V_O near the interface of m-ZrO2 (001) over amorphous SiO2 (d = 1.8 Å from interface 2 into the monoclinic ZrO2 layer, site with 3 Zr nearest neighbours) was studied in r²SCAN (remark: one site in one model; the same calculation in HSE06 missed its lab check), where its Hubbard U of the defect level, U_eff, with q = 0 as the middle charge state equals 0.89 eV.